formula; space group; case; method; result
Hg₃S₂Se; P6₃mc, no. 186; under an applied pressure of 2 GPa; B3PW91; calculated minimum direct band gap 0.292 eV
MnTiO₃; R3c, no. 161; (0001)-plane biaxial strain: -2.4%; r2SCAN; total magnetic moment per atom 0.0 μB/atom
ReMoSe4; Cmmm; -; rMS-RPBEl; ΔE_f 0.1 eV atom⁻¹
LiNa₂SbSe₄; I4̄, no. 82; in the unit cell of Na₂LiPSe₄; HSE06; "lowest photon energy hν with α ≥ 10 μm⁻¹ 3.058 eV; optical reflectance for 589 nm light 18.78 %; n at 589 nm 2.530; optical constant k at λ = 589 nm 0.000; n at 193 nm 2.018; optical constant k at λ = 193 nm 1.747"
KRb5Cu2Br4; C2/m; on the lattice of KRb5Au2Br4; PET-MAD-S 1.6 (machine-learned potential); bulk elastic modulus 11 GPa
Cd₃Ag₂Au₄; C2/m, no. 12; (010)-plane biaxial strain: -0.8%; r2SCAN; mean atomic volume 19 Å³/atom
AgNaC₂N₂; R3̄m, no. 166; -; LDA; hole effective mass m_h* harmonically averaged over directions 1.865 m_0
ordered Cs₂AuAs₀.₅P₀.₅; Amm2, no. 38; [100] axis strained uniaxially by -0.8%; PET-OMAD-S (machine-learned potential); mean atomic volume 34 Å³/atom
Al₃NP₂; P3m1, no. 156; -; PET-OMat-S (machine-learned potential); wavenumber of the lowest-lying optical phonon at the Brillouin zone centre (negative if imaginary) 90.01 cm^-1
Cd₂MgTe₃; Imm2, no. 44; -; PET-MAD-S 1.6 (machine-learned potential); mean atomic volume 35 Å³/atom
Ni₅CoFe₆; P2/m, no. 10; under an applied pressure of 9 GPa; MS1; total magnetic moment per atom 1.7 μB/atom
AgTi₂; I4/mmm, no. 139; -2.25% axial strain along [001] at fixed cross-section; r2SCAN; "average nearest-neighbour interatomic distance 2.805 Å; shortest bond length from Ti to its first coordination sphere 2.772 Å; distance from titanium to the furthest atom in its first coordination sphere 2.942 Å"
ordered Mg₀.₅Cd₀.₅S; P4/mmm, no. 123; in the unit cell of MgCdSe₂; LDA; "Voigt–Reuss–Hill shear modulus 29.50 GPa; Young's modulus E in the Hill approximation 72.90 GPa; C11 92.49 GPa; C12 11.92 GPa; C13 33.29 GPa; C33 71.50 GPa"
Mg2CdHg3O6; C2/m; -; r2SCAN; "hole effective mass m_h* harmonically averaged over directions 1.630 m_0; Voigt–Reuss–Hill shear modulus 23.39 GPa; Young's modulus E in the Hill approximation 65.16 GPa; ν (Hill average) 0.393; v_L (polycrystal) 3.990 km s⁻¹"
Ti₅AgCo₄; P4/mmm, no. 123; -; PBEsol; mean atomic volume 13 Å³/atom
TiBiO₃; R3̄c, no. 167; -; PBEsol; ΔE_f -2.1 eV atom⁻¹